First-principles data

Compound & System & Functional & max. bond angle F-Sn-P [°] \\
\hline
gaseous SnF4(PMe3)⁻ & doublet, anion of: tetrafluoro(trimethylphosphine)tin & ωB97X-D3(BJ) & 164 \\